First-principles data

- LaCeTaO6 (space group P321, #150): DD-r²SCANH with spin-orbit coupling excess of the least direct gap over the band gap by DD-r2SCANH 0.04 eV
- TiGe2 (space group Cmcm): r2SCAN meta-GGA formation energy -0.41 eV/atom
- ScNi2Si3 (space group I4/mmm, #139): r2SCAN meta-GGA density 4.86 g/cm³, energy above competing phases 12 meV/atom, cohesive energy 5.23 eV/atom, states at Fermi level 0.37 per eV per atom
- BaH2 (space group P4/nmm, #129): HSE06 hybrid DFT calculated band gap 3.53 eV
- rock-salt AgBr (space group Fm-3m, #225): r2SCAN meta-GGA formation energy -0.44 eV/atom; vs experiment: formation enthalpy -100 kJ/mol (NaCl type)
- BaAcAgO3 (space group Pmmn, #59): HSE06 hybrid DFT calculated least direct gap 2.05 eV
- CaThF6 (space group P321, #150): HSE06 hybrid DFT (remark: without LO-TO splitting) highest zone-center phonon frequency 504 cm-1
- AcCl (space group P6_3/mmc, #194): r²SCAN+rVV10 volume 29.1 Å³/atom
- NiPdSb2 (space group P-3m1, #164), wavelength: 300, thickness: 10: PBEsol, for the best-conducting or the mean polarisation energy of the lowest plasmon for the best-conducting or the mean polarisation 16.60 eV
- K2PdC2 (space group Immm): r2SCAN meta-GGA volume 24.4 Å³/atom
- Ag3SeI (space group Cc, #9): r²SCAN with spin-orbit coupling spin splitting at the valence edge in r2SCAN 129 meV, spin splitting at the conduction edge in r2SCAN 4 meV, Rashba coefficient of the conduction edge in r2SCAN 0.34 eV Å, share of the conduction edge's spins on one axis in r2SCAN 61 %, valley splitting of the valence edge in r2SCAN 129 meV
- CaPt2Si (space group P6222): r2SCAN meta-GGA volume 19.3 Å³/atom